Simulation summary

Task: estimate the vdW-DF-cx result for Li substituting for Cu in MgCuO2 [Cmme] (1 in 8) (remark: doubtful: it includes the strain energy of another functional's geometry).
Answer: substitution energy -2.33 eV